{"formula": "WZrO4", "sg": "I41/amd", "case": "neutral point defect Zr_i, 24 atoms per supercell, pure elements as reference", "xc": "r2SCAN-L", "remark": "doubtful: it includes the strain energy of another functional's geometry", "E_form [eV]": 0.69}